DFT results

compound	case	method	remark	core-level C 1s binding-energy shift (relative to C bonded to H, 2 C and Mo in gaseous Mo(C6H6)2) [eV]
α-cristobalite SiO<sub>2</sub>(101) slab with single (Q3) silanols at a coverage of 4.9 nm⁻²	C atom (in a molecule with no bond to the surface; bonded to H, 2 C and Mo; one of 12 alike) of intact adsorbed Mo(C6H6)2, θ = 0.61 nm⁻²	PBEsol ΔSCF on r2SCAN+rVV10 geometries	not checked against measurements	0.06